1. Ge2Nb (space group I4/mmm), started as Immm: GGA-PBE electronic density of states at the Fermi level N(E_F) 0.312 states/eV per atom, ⟨v_F⟩ 7.110 10⁵ m/s, ΔE relative to Fddd 32.23 meV per atom